| compound | symmetry | method | result |
|---|---|---|---|
| Mg4SnSe5 | Immm, no. 71 | GGA-PBEsol | hole mass (harmonic mean over directions) 0.207 m_e; shear modulus (Hill average) 37.40 GPa; Young's modulus (Hill average) 93.35 GPa; Poisson's ratio (Hill average) 0.248; longitudinal speed of sound in a polycrystal 4.887 km/s |
| CdHg3Te4 | I-42m | HISS | volume 34.6 Å³ per atom |